monoclinic HfO2 [P21/c], Ca on Hf's site, net spin 1 μB at charge -1 and 0 μB at charge -2 by HSE06 (remark: one charge is never the lowest (negative U); such energies were too low in their lab check) => Eem^vert (e⁻ capture, initial q = -1) 3.49 eV
hydroxylated α-Al2O3(0001) slab carrying 15.3 bridging OH groups per square nanometer of surface, Zr atom (bonded to 4 I, and to 3 O of the surface) of intact adsorbed ZrI4, adsorbed at an areal density of 0.73/nm² by r2SCAN on r2SCAN+rVV10 geometries => Zr Bader charge (ground state) 2.27 e, q_Bader(Zr) with the core hole (hole charge included) 2.04 e, gain in QTAIM electron population of the adsorbate due to the core hole (exaggerates the charge transfer) 0.31
amorphous InGaZnO4 (cooled at 270 K/ps), O atom (bonded to 3 In and 1 Zn; 3.63 Å from the defect) at an O vacancy holding two H (charge +2; as one H on metal and a hydroxyl; the missing O was bonded to 1 In, 1 Ga and 2 Zn; nearest metals Ga at 1.8 Å, Zn at 2.1 Å, In at 2.3 Å, Zn at 2.5 Å and Zn at 3.3 Å) by r²SCAN (remark: not checked against measurements; a learned potential made the glass; without the cell's charged background, about 0.2 eV higher per unit of positive charge; with the core hole its sign may differ) => initial-state ΔBE(O 1s) vs. the O mean in the defect-free film 0.42 eV, O 1s binding energy shift without final-state effects, relative to the same atom in the absence of the defect 0.29 eV
AlHMe2 adsorbed on β-Si3N4(0001) with 6.0 NH2 and 6.0 NH per nm², coverage 0.67 per nm², intact by r2SCAN+rVV10 => closest bonding distance of adsorbate Al to surface N 2.00 angstrom, largest change in Al-H bond length on adsorption 0.034 angstrom, largest change in Al-C bond length on adsorption 0.033 angstrom
aqueous [Sn(HPO4)(OH)4(H2O)]²⁻, octahedral, singlet, ligand bound by 1 phosphoryl O, protonated at phosphoryl O; ligand, in any protonation state: phosphate by ωB97M-V/SMD//B3LYP-D4 with no outer waters => Wiberg bond order from Sn to the ligand's phosphoryl O 0.44, Sn–OH Wiberg bond index (min) 0.51, largest Wiberg index between tin and any coordinated OH⁻ 0.57, Wiberg bond order between Sn and coordinated water 0.29
hydroxylated m-ZrO2(-111) with 4.5 bridging OH/nm², reaction O-H* + MoO2Cl2 → O-MoO2Cl* + HCl at a full inhibitor layer of (dimethylamino)trimethylsilane (bound by SiMe3(NMe2) + H* → SiC3H9* + C2H7N; 3.0 per nm²), less one molecule per cell,, in-plane cell area 1.33 nm², pressure of the gas 10 Pa by transition-state theory on HSE06-D3(BJ)//r2SCAN+rVV10 (remark: not checked against measurements; from a constrained structure, not a true saddle; the products lie above the transition state; with estimated vibrations) => log10 of the net rate per site in s⁻¹ at 250 °C, ignoring competing reactions 4.2, log10 of the net rate per site in s⁻¹ at 400 °C, ignoring competing reactions 4.2, log10 of the net rate per site in s⁻¹ at 550 °C, ignoring competing reactions 4.1
Cl at an interstitial site in amorphous In-Ga oxide (In:Ga = 3:1 at. ratio), three-coordinate chloride site when q = -1, r(In–Cl) = 2.63, 2.72 and 2.84 Å, EC − EF = 0, ½Cl2 reference state by HSE06 (remark: a learned potential made the glass; not checked against measurements; one site in one model) => formation energy in charge state -1 0.11 eV
Cu2O(100) with 5.6 bridging OH per nm² (a model of copper's native oxide), reaction O-H* + Ru(tmm)(CO)3 → O-Ru(CO)3(tmm·H)* (Ru(tmm)(CO)3 = tricarbonyl(trimethylenemethane)ruthenium) at a full inhibitor layer of butanethiol (bound by BuSH + OH* → C4H9S* + H2O; 5.6 per nm²), less one molecule per cell,, 1.43 nm² cell, gas at 10 Pa by transition-state theory on HSE06-D3(BJ)//r2SCAN+rVV10 (remark: not checked against measurements; from a constrained structure, not a true saddle; with estimated vibrations) => log10 of the forward rate constant from the adsorbed state (s⁻¹) at 250 °C -33.5
amorphous Ta2O5 with 4.7 OH per nm², reaction [C4H9O3P]H* + HfCl4 → [C4H9O3P]HfCl3* + HCl at a full inhibitor layer of butylphosphonic acid (bound by BuPO3H2 + OH* → PC4H10O3* + H2O; 4.7 per nm²), less one molecule per cell,, 1.27 nm² cell by optB88-vdW//r2SCAN+rVV10 (remark: not checked against measurements; a chelated product may be lower; one patch of a glass that a learned potential made; the reference layer relaxed to a lower form; the slab has a lower form) => reaction energy including product desorption, relative to the separated reactants -0.47 eV
the aqueous cleavage of the B-O bond of [B(OH)3-OH]⁻ by HF, 3 further explicit waters, etchant at 1 mol/L, dissociative path by PBE0-D3(BJ)/SMD//B3LYP-D4 (remark: this method missed its lab check) => ΔGRC relative to isolated reactants (T = 25 °C) -0.4 kJ/mol, Gibbs energy of the first transition state relative to the separated reactants (B-O breaks, 25 °C) 6.5 kJ/mol, G_INT − ΣG(isolated reactants) at 25 °C for the bond-broken intermediate with the vacated site unoccupied -33.6 kJ/mol, ΔG‡(TS2) with respect to the separated reactants for B–F bond formation at 25 °C 1.2 kJ/mol, relative Gibbs energy of the post-reaction complex (25 °C, separated reactants as zero) -25.7 kJ/mol
the gas-phase ion-pair formation e⁻ + Si(vinyl)Cl2 → SiCl2⁻ + C2H3⁺ + e⁻ by r2SCAN-D4//ωB97X-D3(BJ) (remark: not checked against measurements) => 0 K thermochemical threshold energy 9.88 eV
wurtzite AlN with Zn on 12.5% of the cation sites and Hf on 12.5% of the cation sites, stress-free, one quasi-random Al36Zn6Hf6N48 cell by r²SCAN => clamped static relative permittivity perpendicular to the c axis 9.06, ε33^S (static) 13.07
rhodium interstitial in amorphous Pd80Si20, inserted into the largest voids, then relaxed, average over sites by r²SCAN (remark: this method missed its lab check; a learned potential made the glass; single hops understate the barrier to diffusion) => smallest single-jump activation barrier 0.95 eV
pristine TiN(100), reaction [CH3O]* + Ru(PhEt)(Et-chd) → [CH3O]Ru(PhEt)* + Et-chd (Ru(PhEt)(Et-chd) = (1-ethyl-1,4-cyclohexadiene)(ethylbenzene)ruthenium) at a full inhibitor layer of trimethoxy(propyl)silane (bound by Si(nPr)(OMe)3 → SiC5H13O2* + CH3O*; 1.7 per nm²), surface cell area 1.78 nm² by optB88-vdW//r2SCAN+rVV10 (remark: not checked against measurements; a spectator ligand has slipped on or left its metal; from a constrained structure, not a true saddle) => ETS relative to the separated reactants 1.54 eV
Si0.5Ge0.5(100)-(2×1), with one H on each dimer atom, after adsorbing 1.6 O per nm², removal of one surface atom as GeO(g), 1.23 nm² cell by r2SCAN+rVV10 (remark: not checked against measurements; a rebuilt layer, which a real surface needn't reach; an upper bound; one random arrangement of the alloy) => lowest removal energy found among the sites, with any ligands supplied by the surface 5.27 eV
a-In-Ga-O (cation ratio In:Ga = 2:1), O atom (bonded to 3 In and 1 Ga at 1.96 to 2.42 Å), undefected host, quenched structure no. 2 by r²SCAN (remark: such values missed their lab check; a learned potential made the glass) => nuclear quadrupole coupling constant C_Q of ¹⁷O 3.62 MHz, asymmetry parameter η of the electric field gradient tensor 0.13
face-centered cubic Ir, Mn–vacancy complex (MnIr–VIr), in the energetically most favorable arrangement on its migration route by RPBE (remark: a rival form or path lies close; the same calculation in PBEsol missed its lab check) => lowest principal value of the force dipole tensor (positive when it dilates the crystal) -14.2 eV, middle principal value of the elastic dipole tensor Pij (positive = expands the crystal) -13.6 eV, largest principal value of the elastic dipole tensor (positive for lattice expansion) -13.6 eV
bare molybdenum(110), reaction [S]* + Mo(CO)6 → [S]Mo(CO)5* + CO at a full inhibitor layer of hexanethiol (bound by HexSH → C6H13* + S* + ½ H2; 2.6 per nm²), in-plane cell area 1.54 nm², pressure of the gas 10 Pa by transition-state theory on r2SCAN+rVV10 (remark: not checked against measurements; an unconfirmed saddle; with estimated vibrations) => log10 of the pre-exponential factor for the reaction from the adsorbed state in s⁻¹ at 250 °C 10.4, log10 of the forward rate constant from the adsorbed state (s⁻¹) at 250 °C 1.3
an isolated pair of neutral Ti and Sr atoms, lowest electronic state found, relative to the separate atoms by scalar-relativistic MP2 (remark: not checked against measurements) => potential energy of interaction with the atoms 0.4 Å apart 2771.6 eV, potential energy of interaction with the atoms 0.45 Å apart 1964.4 eV, potential energy of interaction with the atoms 0.5 Å apart 1441.2 eV, potential energy of interaction with the atoms 0.6 Å apart 837.0 eV, potential energy of interaction with the atoms 0.7 Å apart 511.4 eV, potential energy of interaction with the atoms 0.8 Å apart 318.7 eV
wurtzite AlN [P63mc], Si on N's site, charge -1, no free-carrier scattering, averaged over directions by HSE06 (partly with r2SCAN force constants) + T-matrix and Boltzmann transport (remark: the same calculation in r2SCAN missed its lab check on dopants that give free carriers; the defect's scattering is probably a little low; the change in the bonds probably reaches beyond the atoms calculated) => defect concentration for a 10% reduction in lattice thermal conductivity at room temperature 3.8e+18 cm⁻³, defect concentration for a 50% reduction in lattice thermal conductivity at room temperature 6.2e+19 cm⁻³
molybdenum interstitial in amorphous SiO2, charge state 0, averaged over the lowest-energy site in each cell by r2SCAN+rVV10 on r2SCAN geometries (remark: not checked against measurements; a learned potential made the glass) => solution energy with respect to elemental bulk Mo 4.56 eV, solution energy relative to a free Mo atom -1.43 eV
F-43m GaAs with [Si_As] = 1.4×10²¹ cm⁻³ (6.25% of As sites), periodic dopants in the neutral charge state, lattice vectors of the r2SCAN-relaxed undoped host, spin-orbit effects omitted by LAK on r2SCAN geometries (remark: the same calculation in HSE06 missed its lab check) => blue shift of the absorption edge 0.603 eV, hole optical mass 0.444 m₀, Drude plasma frequency 2.06 eV
splitting of a free MoF4(NH2) molecule into neutral MoF3(NH2) and F fragments by CCSD(T)//ωB97X-D3(BJ) (remark: not checked against measurements; some of this molecule's thresholds have a large triples correction) => bond dissociation energy at 0 K 4.65 eV
amorphous SiO2 surface bearing 4.1 OH groups per nm², reaction O-[C5H13O2Si]* + Hf(OtBu)4 → O-Hf(OtBu)3* + [C5H13O2Si]OtBu (Hf(OtBu)4 = tetrakis(tert-butoxo)hafnium) at a full inhibitor layer of trimethoxy(propyl)silane (bound by Si(nPr)(OMe)3 + H* → SiC5H13O2* + CH4O; 2.8 per nm²), in-plane cell area 1.45 nm², pressure of the gas 10 Pa by transition-state theory on rev-vdW-DF2//r2SCAN+rVV10 (remark: not checked against measurements; from a constrained structure, not a true saddle; one patch of a glass that a learned potential made; the final products' energy is unknown; the slab has a lower form; with estimated vibrations) => log10 of the net rate per site in s⁻¹ at 150 °C, ignoring competing reactions -66.9, log10 of the net rate per site in s⁻¹ at 250 °C, ignoring competing reactions -55.7, log10 of the net rate per site in s⁻¹ at 350 °C, ignoring competing reactions -48.1